Simulation summary

1. ordered In0.25Al0.75S (space group P63mc): N12-SX calculated smallest direct gap 3.203 eV
2. Ni7Ag (space group Fm-3m): EAM (force field) bulk modulus B 144 GPa
3. YTi4Mn5 (space group P4/mmm): r2SCAN meta-GGA (remark: doubtful) density of states within about 0.2 eV of the Fermi energy 0.897 states/eV per atom, DOS spin polarization near EF -58.58 %, max. atomic spin moment ms 2.995 μB
4. LaHfNO2 (space group Pmma), at 5 GPa: GGA-PBEsol direction-averaged hole mass mh (harmonic mean) 0.572 m_e
5. Zr4HgC2Bi (space group P-6m2): MACE-MPA-0 (machine-learned potential) elastic stiffness c44 55.77 GPa, VRH Poisson's ratio 0.296, aggregate compressional wave velocity VP 4.739 km/s, polycrystalline shear wave velocity 2.553 km/s, Debye temperature ΘD from the average sound velocity 321.4 K
6. Mn2B (space group Fddd), sheared by +1.2% between the [001] and [100] axes: r2SCAN meta-GGA density of states within about 0.4 eV of the Fermi energy 0.934 states/eV per atom, ΔE vs. the undeformed cell 0.700 meV atom⁻¹, shear stress 2.163 GPa
7. HfFeAuSi2 (space group I-4m2): WC E_f -0.3 eV atom⁻¹
8. NaLiSnF6 (space group P312): GGA-PBEsol E_f -2.7 eV atom⁻¹
9. Al6Te2Se3S (space group P3m1), ε_biax = -2% in the (0001) plane: r²SCAN+D3(BJ) atomic volume 26 Å^3/atom
10. Cd3Se2S (space group Pm): mTASK calculated smallest direct gap 2.385 eV
11. ordered PbCd0.5Zn0.5Se2 (space group Pm): DSH calculated VBM–CBM gap 2.3 eV
12. Co2Pt5Ni3 (space group C2/m): EAM (force field) atomic volume 13 Å^3/atom
13. In2CS (space group P-4m2): GGA-PBEsol atomic volume 20 Å^3/atom
14. Mg3Zn4STe6 (space group R3m): MACE-MPA-0 (machine-learned potential) GH 17.58 GPa, polycrystalline Young's modulus (Hill) 46.50 GPa, elastic stiffness c11 71.90 GPa, elastic stiffness c12 31.73 GPa, elastic stiffness c13 26.12 GPa, elastic stiffness c33 80.94 GPa
15. VMnFeGa (space group P4222): r2SCAN meta-GGA (remark: doubtful: the cell isn't fully relaxed) density of states within about 0.4 eV of the Fermi energy 0.718 states/eV per atom, DOS spin polarization near EF -25.55 %, max. atomic spin moment ms 3.339 μB, relative energy E_rel (reference: F-43m ordering) 16.69 meV atom⁻¹
16. Fe2Co5 (space group Immm): MACE-MPA-0 (machine-learned potential) GH 47.05 GPa, polycrystalline Young's modulus (Hill) 128.0 GPa, VRH Poisson's ratio 0.360, aggregate compressional wave velocity VP 5.034 km/s, polycrystalline shear wave velocity 2.351 km/s, Debye temperature ΘD from the average sound velocity 350.9 K